DFT results

wurtzite AlN (space group P63mc), vacancy of N, in its lowest form at each charge
functional: HSE06
remark: the spin is unsure; not checked against measurements
lowest of the three principal elastic dipole components, charge -1, Fermi level pinned to the VBM (positive = lattice dilation): -4.8 eV
median eigenvalue of Pij for q = -1 and EF = Ev (positive = lattice expansion): -0.6 eV
highest elastic dipole principal value for the defect with charge -1, Fermi level at the top of the valence band (expansion positive): 11.6 eV

Σ3 (112)[1-10] symmetric tilt grain boundary in bcc Mo, 0 K tensile test normal to the GB at fixed cross section, bicrystal model with 20 sites, 2.7 Å smallest width and 13 Å GB spacing, plane waves up to 450 eV, elongation relative to the clean bicrystal, tension positive
functional: r²SCAN
remark: not fully relaxed
tensile stress at 22.5% strain: 27.0 GPa
tensile stress at 24% strain: 28.1 GPa

AlHBr2* → AlHBr* + Br* on the Al-terminated Al3Ti(110) surface
functional: rev-vdW-DF2
r(Al···Br) of the scissile bond in the transition structure: 3.06 Å
TS imaginary mode frequency with a frozen slab (absolute value): 40 cm-1
net atomic Bader charges summed over the adsorbate in the transition state: -1.35 e
change in forward activation energy on including zero-point energy: -0.02 eV

RuF5 adsorbate on Ru/Si-terminated RuSi(110) in the CsCl structure
functional: rev-vdW-DF2
remark: some starts fell apart, so it may be short-lived
d_min(Ru_ads-Ru_surf): 2.50 Å
closest F(ads)–Si(surf) contact: 1.70 Å
d_max(Ru-F) within the adsorbate: 2.40 Å

low-cristobalite SiO2(101) carrying 4.9 single silanol (≡Si–OH) sites per nm², etch step (*O)2SiF2 + H2S(g) → (*O)SiF2(SH) + *OH (H2S breaking the Si-O back bond; once the site has reacted with 1 HF), simulation box with 1.63 nm² in-plane area
functional: r²SCAN+rVV10
product Si-S bond length (new bond): 2.10 Å
product O-H bond length (new bond): 0.96 Å

TaC (tantalum carbide) (space group Fm-3m), vacancy-assisted Al migration, occupying the Ta lattice site, associated with a missing Ta atom
functional: optB86b-vdW on r²SCAN geometries
remark: not checked against measurements
solute–vacancy binding energy (positive = attractive): -0.10 eV

ZrO2 in the amorphous state, one H2 molecule
functional: transition-state theory on PBE0-D3(BJ) on r²SCAN+rVV10 geometries
remark: not checked against measurements; a learned potential made the glass; for the intact gas, which may also react with the glass; uncertain by an order of magnitude or more; a real film may be far more permeable; in some cells the gas reacts beyond the saddle, or a lower path may be missing
log10 permeability in mol/(m s Pa) at 25 °C (dilute-gas limit, median of 5 cells): -49.4
log10 permeability in mol/(m s Pa) at 200 °C (dilute-gas limit, median of 5 cells): -36.2
log10 permeability in mol/(m s Pa) at 400 °C (dilute-gas limit, median of 5 cells): -29.6

the aqueous cleavage of the Si-F bond of Si(SiH3)3-F (a cluster model of silicon after a halogen's etch) by water, 3 further explicit waters, in pure water, associative path
functional: ωB97M-V/C-PCM//B3LYP-D4
remark: this method missed its lab check; in ωB97M-V/SMD it lies below a neighboring minimum, so is no barrier from that side
ΔG(separated reactants → TS1) for Si-O formation with 2 H transfers at 25 °C: 83.1 kJ mol⁻¹

bare Ru(0001), reaction Ta(NMe2)5 → Ta(NMe2)4* + NMe2* (Ta(NMe2)5 = pentakis(dimethylamido)tantalum), 1.01 nm² cell
functional: RPBE//r²SCAN+rVV10
remark: not checked against measurements
E(adsorbed products) − E(separated reactants): 1.52 eV

Ir (space group Fm-3m), free-standing 1 nm diameter [100] nanowire, 21 atoms per repeat
functional: PBEsol on rescaled r²SCAN geometries
remark: not checked against measurements
energy per atom relative to the bulk crystal at 0 K: 1.257 eV/atom
excess energy per unit nominal surface area at 0 K: 3.54 J m-2

AlOF (amorphous), reaction Al* + 3 F* + 3 CH4(g) → Al vacancy + Al(CH3)3(g) + 3 HF(g) at a top Al atom (originally bonded to 4 F and 2 O), on a reconstructed surface, cell area 1.39 nm²
functional: HSE06-D3(BJ)//r²SCAN+rVV10
remark: r2SCAN+rVV10 missed its lab check on which materials etch; one site of one small amorphous model
ΔE_rxn per atom removed (overall reaction): 10.85 eV

Co(0001) with 4.8 I per nm² on its terrace, etch step *CoI + *I → CoI2(g) (the Co is an adatom, and takes I from the terrace), 0.84 nm² cell
functional: RPBE//r²SCAN+rVV10
remark: not checked against measurements; another form of the site takes a further ligand with no barrier; other bonds change too; the open-shell product is less sure
ΔE to the separated products: 1.17 eV

interstitial hydrogen in amorphous indium gallium zinc oxide (In:Ga:Zn = 1:3:2), mean of the values at the individual sites
functional: r²SCAN
remark: a learned potential made the glass; not checked against measurements; some of its traps are shallow in r2SCAN, and may ionise in a larger cell
energy of a hydroxyl with two nearby trapped electrons relative to the hydride in charge state -1: -0.31 eV

(0001) surface of β-Si3N4 covered by 6.0 NH2 and 6.0 NH per nm², reaction N-SiH2Cl* + N2H4 → N-SiH2(NHNH2)* + HCl (co-reactant's ligand exchange; following N-H* + SiH2Cl2 → N-SiH2Cl* + HCl; the grafted Si is bonded to one NH of the surface), slab model with a 1.50 nm² lateral cell
functional: HSE06-D3(BJ)//r²SCAN+rVV10
remark: r2SCAN+rVV10 missed its lab check on barriers; other bonds change too
reverse barrier from the adsorbed products: 0.63 eV
overall activation energy, largest rise from any state to a later one, with desorption included: 1.11 eV

Mo5Ge3 (space group I4/mcm), r2SCAN structure
functional: LAK
areal ballistic conductance for transport normal to the (001) plane: 0.504 ×10¹⁵ S/m²
areal ballistic conductance for transport normal to the (100) plane: 0.432 ×10¹⁵ S/m²
areal ballistic conductance for transport normal to the (110) plane: 0.400 ×10¹⁵ S/m²
areal ballistic conductance for transport normal to the (101) plane: 0.482 ×10¹⁵ S/m²
areal ballistic conductance for transport normal to the (111) plane: 0.473 ×10¹⁵ S/m²

monoclinic HfO2 (space group P21/c), In on Hf's site, charge 0, spin 1/2, about C1 symmetry, nucleus: Hf with 7 O at 2.05 to 2.25 Å, 2.11 Å from the atom with the most spin
functional: PBEsol on HSE06 geometries
remark: a lower, rearranged state exists
atomic spin population (Voronoi partitioning): -0.006 electrons